Calculated properties

B2GP-PLYP-D3(BJ)//ωB97X-D3(BJ) run on gas-phase dissociative electron attachment e⁻ + WCp2H → WCpH + Cp⁻ (remark: not checked against measurements) finished: reaction threshold energy from thermochemistry at 0 K = 3.80 eV
optB88-vdW//r2SCAN+rVV10 run on Ru (0001), bare, reaction Ru(tmm)(CO)3 → Ru(tmm)(CO)2* + CO* (Ru(tmm)(CO)3 = tricarbonyl(trimethylenemethane)ruthenium) at a full inhibitor layer of benzenethiol (bound by PhSH → C6H5* + S* + ½ H2; 1.9 per nm²), 1.57 nm² surface unit cell (remark: not checked against measurements; the inhibitors move aside, over an unknown barrier) finished: reaction energy to the adsorbed products, relative to the separated reactants = -1.41 eV
PBE0-D3(BJ)//ωB97X-D3(BJ) run on gas-phase reaction HF + SiH3OSiOSiH3 → SiHF(OSiH3)2, second reactant: a molecular model of a twofold Si, which is a silylene; surface modeled: silica (remark: not checked against measurements) finished: ΔH‡ (298 K, singlet path, vs. separated reactants) = 51.6 kJ mol⁻¹
r2SCAN+rVV10 run on amorphous Si3N4 with 4.3 NH2 and 4.3 NH per nm², reaction N-H* + Hf(NMe2)4 → N-Hf(NMe2)3* + HNMe2 (Hf(NMe2)4 = tetrakis(dimethylamido)hafnium) at a full inhibitor layer of pivalic acid (bound by tBuCOOH + NH2* → C5H9O2* + NH3; 3.4 per nm²), less one molecule per cell,, 1.16 nm² cell (remark: one patch of a glass that a learned potential made; the slab has a lower form) finished: partial charge of the reacting H atom at the transition state from Bader analysis = 0.47 e, partial charge of the reacting Hf atom at the transition state from Bader analysis = 2.42 e